Computed values

When O vacancy in MgZn3O4 [Pmn21] (site 2a at 0 0.17 0.62, in the growth that favours it most) is calculated with r²SCAN with HSE06 band edges (remark: further charges may be stable), the midgap formation energy is 0.60 eV.